compound & symmetry & case & theory & net spin on all the Ba atoms [electrons] & net spin on all the Hf atoms [electrons] & net spin on all the N atoms [electrons] & net spin on all the O atoms [electrons] \\
\hline
monoclinic HfO₂ & No. 14 & N-Ba pair (N_O–Ba_Hf), +2 charge state, spin-1/2, at the O site with 3 Hf neighbors at an average distance of 2.08 Å, near-C1 symmetry & PBEsol on HSE06 geometries & 0.00 & 0.04 & 0.55 & 0.40 \\